According to vdW-DF-cx, a neutral aluminum-on-tantalum antisite (Al(Ta)) in tetragonal TaIrCoAl (space group P4mm, tetragonal) (32-site supercell) has a density of states within about 0.4 eV of the Fermi level of 0.637 states/eV per atom.
According to RS-DDH, rhombohedral Al₃InGe₄O₁₄ (space group R3̄m, rhombohedral) has a calculated band gap of 4.66 eV.
According to SevenNet-0 (machine-learned potential), monoclinic Pd₁₀CdNi (space group C2/m, monoclinic) has a shear modulus (Hill average) of 30.10 GPa, a Young's modulus (Hill average) of 84.91 GPa, a highest zone-centre vibration of the computed cell of 181.8 cm⁻¹, an energy of mixing from Pd5Ni and Pd5Cd in the C2/m structure of 9.603 meV/atom, a Poisson's ratio (Hill average) of 0.410 and a longitudinal speed of sound in a polycrystal of 4.240 km/s.
At the N12 level, hexagonal CoMoP₂ (101̄0) (space group P6₃/mmc, hexagonal) (slab thickness = 14.2 Å) shows a density of states within about 0.2 eV of the Fermi level of 0.580 states/eV per atom.
According to r2SCAN+D3(BJ), the neutral boron vacancy (V(B)) (next to 4 P) in trigonal Al₃B₃P₄As₂ (space group P3m1, trigonal) (48-site supercell) has a largest spin moment on one atom of 0.084 μB.
According to r2SCAN, substitutional yttrium on the platinum site (Y(Pt)) in MgAgAs-type TiPtGe (on 1 of 8 sublattice sites) has a substitution energy of 6.71 eV.
According to MACE-MPA-0 (machine-learned potential), N substituting for B (4-fold site) in MgB4 (space group Pnma) (1 in 32) has a substitution energy of 0.00 eV.
According to HSE06, orthorhombic CoPd₅ (100) (space group Cmmm, orthorhombic) (slab thickness = 3.8 Å) (remark: doubtful: it includes the strain energy of another functional's geometry) has a surface energy of 1.52 J/m².
At the PBEsol level, substitutional gold on the boron site (Au(B)) in cubic copper(I) tetracyanoborate (CuBC₄N₄) (space group P4̄3m, cubic) (on 1 of 4 sublattice sites) shows a calculated widest gap near the Fermi level of 1.702 eV and a calculated gap between filled and empty levels of 1.702 eV.
At the AM05 level, orthorhombic CoNi (010) (space group Pnma, orthorhombic) (slab thickness = 7.9 Å) shows a net moment of 1.22 μB per atom.
At the HSE06 level, neutral interstitial fluorine (Fᵢ) in triclinic H₂CuSeO₅ (space group P1̄, triclinic) (36-site supercell) (remark: doubtful) shows a calculated widest gap near the Fermi level of 1.817 eV.
According to r2SCAN+SOC, orthorhombic Pt₂Cu₅Zn (space group Pbam, orthorhombic) has a density of states within about 0.4 eV of the Fermi level of 0.250 states/eV per atom.